Within RPBE//rev-vdW-DF2, HI on the DMBD-covered Ru(0001) surface (1.3 DMBD nm⁻²) (1.59 nm² cell, dmbd: 2,3-dimethylbutadiene) (remark: the same calculation in rev-vdW-DF2 missed its lab check on clean surfaces; an adsorbed state may be short-lived; the clean surface's cell may differ in width) is found to have a change in E<sub>ads</sub> with respect to the pristine surface (positive = less strongly bound) of 0.20 eV.